Computed values

We ran DFT (PBEsol) on tetragonal HfTa4W5 (P4/mmm) (+3.6% shear deformation between [100] and [001]) and found that its D(E) averaged from about 0.2 eV below to about 0.2 eV above E_F is 0.864 states/eV per atom, its strain energy per atom is 6.103 meV per atom and its shear stress is 3.065 GPa.
When rhombohedral NbPt (R-3m) is calculated with r²SCAN-L, the D(E) averaged from about 0.2 eV below to about 0.2 eV above E_F is 0.797 states/eV per atom and the ΔE relative to Pmma is 282.8 meV per atom.
We ran DFT (r2SCAN) on famatinite Cu3SbS4 (+1.6% uniaxial deformation along [110], cell otherwise fixed) and found that its D(E) averaged from about 0.2 eV below to about 0.2 eV above E_F is 0.159 states/eV per atom, its strain energy per atom is 1.674 meV per atom and its stress along the uniaxial loading direction (positive for tension) is 1.891 GPa.
When cubic Pt7Ag (Fm-3m) is calculated with DFT (PBEsol) (remark: doubtful), the D(E) averaged from about 0.2 eV below to about 0.2 eV above E_F is 1.242 states/eV per atom.
We ran WC on tetragonal SrTaO3 (I4/mcm) (+0.5% axial strain in the [110] direction) and found that its D(E) averaged from about 0.2 eV below to about 0.2 eV above E_F is 0.244 states/eV per atom.
We ran BLYP on Sr2CuO3 (Immm) (+1.5% biaxial strain in the (100) plane) and found that its D(E) averaged from about 0.2 eV below to about 0.2 eV above E_F is 0.122 states/eV per atom.
We ran DFT-LDA on B2 IrAl (Pm-3m) (+3% uniaxial strain along [110]) (remark: doubtful) and found that its D(E) averaged from about 0.2 eV below to about 0.2 eV above E_F is 0.396 states/eV per atom.
We ran DFT (r2SCAN) on Ni3Au2CuSn2 (Pm) and found that its D(E) averaged from about 0.2 eV below to about 0.2 eV above E_F is 0.522 states/eV per atom.